Calculated properties

Compound & Space group & Case & Theory & Remark & Result & experiment \\
\hline
W$_{2}$Ga$_{2}$Al$_{7}$ & - & slab cut parallel to the (010) plane, thickness t ≈ 12 Å (ordered-cell indices), In substitution at the outermost Ga sites & r2SCAN & - & work function 4.4 eV & - \\
LaCrAs$_{2}$ & R-3m, no. 166 & (11-20) surface, 6.0 Å thick film & GAM & - & work function 3.5 eV & - \\
CsKS & Pnma, no. 62 & - & PBEsol & - & mean electron mass 0.29 m_e & - \\
BaSrGa$_{4}$O$_{8}$ & P-31m, no. 162 & neutral barium self-interstitial, 42-atom simulation cell, with respect to the elemental phases & MACE-MPA-0 (machine-learned potential) & - & defect formation energy 0.6 eV & - \\
Nb$_{4}$B$_{2}$SnAs & P-6m2, no. 187 & (11-20) surface, 6.6 Å thick film & r2SCAN & - & surface energy 2.6 J/m2 & - \\
W$_{6}$Mo & C2/m, no. 12 & - & r2SCAN & - & computed band gap 0.0 eV & - \\
NbMo$_{2}$S$_{2}$Se$_{4}$ & Cm, no. 8 & nanosheet, layer number N = 1 & HSE12s & - & computed band gap 0.0 eV & - \\
Ti$_{2}$WMoC$_{4}$ & C2/m, no. 12 & (010) surface, 4.6 Å thick film & r2SCAN & - & surface energy 3.3 J/m2 & - \\
SnTi$_{3}$O$_{7}$ & P2$_{1}$/m, no. 11 & thallium dopant on a tin site, 1 of 4 replaced & HSE12s & - & computed widest gap near the Fermi level 1.375 eV; computed gap between filled and empty levels 1.375 eV; net spin moment of the cell 1 μB; largest spin moment on one atom 0.178 μB & - \\
cubic InCu$_2$Ce & Fm-3m, cubic & - & r2SCAN & doubtful: the run may have ended in a false, metastable or unconverged electronic or spin state & largest spin moment on one atom 0.003 μB & ordered moment = 0.1 μB (for Ce) \\
AgAlGeS$_{4}$ & I-4, no. 82 & - & r2SCAN & - & computed widest gap near the Fermi level 2.590 eV; computed gap between filled and empty levels 2.590 eV & - \\
rock-salt SrS & Fm-3m, no. 225 & - & RS-DDH & - & computed widest gap near the Fermi level 4.035 eV; computed gap between filled and empty levels 4.035 eV & band gap = 4.1 eV (298 K) \\
rhombohedral Zn$_2$Au$_4$LaMg & R-3m, rhombohedral & - & OFR2 & - & density of states within about 0.2 eV of the Fermi level 0.422 states/eV per atom & - \\
Y$_{3}$Ru$_{2}$Zn & P4/mmm, no. 123 & - & HISS & - & computed band gap 0.0 eV & - \\
W$_{2}$Mo$_{3}$S$_{6}$Se$_{4}$ & Cm, no. 8 & neutral tungsten vacancy defect (next to 3 S and 3 Se), simulation box of 30 atoms & HSE06+D3(BJ) & - & computed gap between filled and empty levels 0.058 eV; largest spin moment on one atom 0.004 μB & - \\
Zn$_{3}$Sn$_{5}$O$_{8}$ & P4mm, no. 99 & - & HSE06 & - & mean electron mass 0.76 m_e & - \\
HfPd$_{3}$Al$_{2}$ & P-3m1, no. 164 & - & N12 & doubtful: it includes the strain energy of another functional's geometry & energy of formation -0.8 eV/atom & - \\
α-GaBr$_{2}$ & Pnna, no. 52 & (001) surface, 10.0 Å thick film & WC & - & computed band gap 3.2 eV & - \\
BaRh$_{2}$Ge$_{2}$ & I4/mmm, no. 139 & (101) surface, 7.9 Å thick film & LDA & - & density of states within about 0.2 eV of the Fermi level 0.702 states/eV per atom & - \\
SrTeO$_{4}$ & - & slab cut parallel to the (100) plane, thickness: approx. 8 Å & HISS & - & computed smallest direct gap 3.795 eV & - \\
ScIrO4 & P21/c & (001) surface, 7.0 Å film & optPBE-vdW & - & electron affinity 5.9 eV & - \\
Li$_{3}$LaAt$_{6}$ & C2, no. 5 & neutral lithium vacancy defect (site 1 of 3), simulation box of 30 atoms & HSE06 & - & computed widest gap near the Fermi level 3.582 eV; computed gap between filled and empty levels 0.000 eV & - \\
Cs$_{2}$InCrCl$_{6}$ & Fm-3m, no. 225 & - & MACE-MPA-0 (machine-learned potential) & not the ground state & volume 32 Å³/atom & - \\
Ti6IrCo & I4/mmm & (100) surface, 8.5 Å film & PBEsol & - & surface energy 2.0 J/m2 & - \\
Ni$_{4}$CuAuAl$_{10}$ & C2, no. 5 & - & r2SCAN & - & density 5.866 g/cm³; mean distance to the nearest neighbour 2.530 Å; lattice constant a 9.196 Å; lattice constant b 10.48 Å; lattice constant c 5.577 Å; β of the conventional cell 126.3 ° & - \\
InGa4As4Sb & Imm2 & - & PET-OMAD-S (machine-learned potential) & - & bulk modulus 57 GPa & - \\
Nb6Ni7 & - & (10-11) film, about 8 Å thick, with Ta for the outermost Nb & PBEsol & - & work function 4.3 eV & - \\
LaPtSbO$_{6}$ & P312, no. 149 & - & PBEsol & - & volume 14 Å³/atom & - \\
HfS$_{3}$ & P2$_{1}$/m, no. 11 & - & TASK & - & computed widest gap near the Fermi level 1.966 eV; computed gap between filled and empty levels 1.966 eV & optical gap = 1.95 eV (ZrSe3 type, diffuse reflectance spectroscopy) \\
Al$_{2}$GeS & I-42d, no. 122 & (110) surface, 3.9 Å thick film & LDA & - & computed band gap 1.4 eV & - \\
YCu2BiO2Se2 & P4mm & S substituting for Se (site 1 of 2), 1 in 8 & r2SCAN & - & computed widest gap near the Fermi level 0.841 eV; computed gap between filled and empty levels 0.841 eV & - \\
Zr$_{2}$Hf$_{4}$SeS & Amm2, no. 38 & - & PBEsol & - & density of states within about 0.4 eV of the Fermi level 0.612 states/eV per atom; shear modulus (Hill average) 61.20 GPa; Young's modulus (Hill average) 159.2 GPa; highest zone-centre vibration of the computed cell 289.1 cm⁻¹; energy of mixing from ZrHf2S and ZrHf2Se in the Cmcm structure 2.660 meV/atom; Poisson's ratio (Hill average) 0.300 & - \\